First-principles data

decomposition of surface-bound CH2NH to surface-bound CHNH and hydrogen adatom on Ru(10-15) by harmonic transition-state theory on r2SCAN+rVV10//rev-vdW-DF2 (remark: the same calculation in rev-vdW-DF2 missed its lab check on barriers) -> log10 k_f(200 °C) in s⁻¹ 10.6, log10 k_f(300 °C) in s⁻¹ 10.9, log10 k_f(400 °C) in s⁻¹ 11.1, log10 of the backward rate constant in site⁻¹ s⁻¹ at 300 °C and unit coverages 5.0, log10 of the reactive sticking coefficient at 300 °C 0.0
one Cu atom on free-standing pristine monolayer 1T-SnS2 by HSE06+rVV10 on r2SCAN+rVV10 geometries (remark: the same calculation in r2SCAN+rVV10 missed its lab check) -> adsorption energy at the most stable site, relative to the isolated atom (positive = bound) 2.54 eV, penetration transition-state energy vs. free atom -0.44 eV
MoCl/Mo(110) by RPBE//rev-vdW-DF2 (remark: the same calculation in rev-vdW-DF2 missed its lab check) -> formation energy with Mo(s), HCl(g) and H2(g) as reference states -0.45 eV
(In, Ta) co-doped rutile TiO2 with 4 In and 4 Ta on Ti sites in 8 formula units, most stable configuration found, fully relaxed, P-421m symmetry, ideal rutile axes, a ≤ b by r2SCAN+rVV10 (remark: not checked against measurements) -> lattice parameter a 4.774 angstrom, unit-cell edge length b 4.774 angstrom, lattice parameter c 3.216 angstrom, cell volume per formula unit 36.64 Å3